{"compound": "Al-doped Σ5 (001) twist grain boundary in fcc Rh", "system": "one solute per 0.72 nm² of boundary area", "method": "DFT (PBEsol)", "remark": "the same calculation in r2SCAN missed its lab check", "E_seg at the most favorable segregation site, relative to a substitutional site in bulk Rh (negative if bound) [eV]": -0.20}